DFT results

tetragonal V2CrMn in P4/mmm, tetragonal by GGA-PBEsol → elastic constant C13 135.4 GPa, elastic constant C33 489.0 GPa, elastic constant C44 80.45 GPa, Poisson's ratio (Hill average) 0.309, longitudinal speed of sound in a polycrystal 7.336 km/s, transverse speed of sound in a polycrystal 3.855 km/s
rhombohedral Ca3SeO6 in R-3, rhombohedral by GGA-PBEsol → elastic constant C13 64.20 GPa, elastic constant C33 212.6 GPa, elastic constant C44 50.16 GPa, Poisson's ratio (Hill average) 0.295, longitudinal speed of sound in a polycrystal 6.987 km/s, transverse speed of sound in a polycrystal 3.768 km/s